First-principles data

When H_i near the Al₂O₃/Al₀.₂₅Ga₀.₇₅N(0001) interface (5.0 Å into the Al0.25Ga0.75N from interface 2, the N face, (000-1), of Al0.25Ga0.75N against Al2O3, bonded to 1 N at charge +1, bonded to 2 Al + 1 Ga at charge -1) is calculated with HSE06 (remark: one site in one model; one charge is only metastable; this method missed its lab check; includes rebonding), the optical (vertical) defect level for charge 0 → +1, referenced to the valence band edge of Al₀.₂₅Ga₀.₇₅N is 0.09 eV, the E(q = +1, geometry of q = 0) − E(q = +1, relaxed geometry) is 4.34 eV and the ΔQ (+1/0) is 8.5 amu^½ Å.
When a defect pair of a zirconium substitutional on yttrium and the oxygen vacancy in C-type Y₂O₃ (charge 0, spin 1/2, on the Y site with 6 O at a mean 2.28 Å, about C1 symmetry, nucleus: O with 1 Zr at 2.14 Å and 3 Y at 2.24 to 2.30 Å, 2.14 Å from the atom with the most spin) is calculated with DD-PBE0 on HSE06 geometries, the a_iso(¹⁷O) is -4.57 MHz, the anisotropic ¹⁷O hyperfine coupling constant b (A∥ = a + 2b) is -3.93 MHz and the Voronoi atomic spin population ρ is 0.056 electrons.